First-principles data

PBEsol (partly with r2SCAN force constants) + T-matrix and Boltzmann transport predicts that Sn_Ga in IGZO (space group R3m, no. 160) (ordered model, charge +1, no free-carrier scattering, 1e20 defects/cm³) (remark: the same calculation in r2SCAN missed its lab check on dopants that give free carriers; the real, disordered material conducts heat much less well) has a mean rate of pure mass-difference scattering of phonons by defects at 1.5 THz of 0.34 ns⁻¹.